DFT results

1. Sn4S3Se5 in P3m1: rev-vdW-DF2 volume 24.6 Å³ per atom